formula, space group, theory, calculated band gap [eV]
K2AgAuS2, P21/c, r²SCANh, 3.04
MoOF4 (molybdenum tetrafluoride oxide), P4/n, G0W0 with spin-orbit coupling, 7.30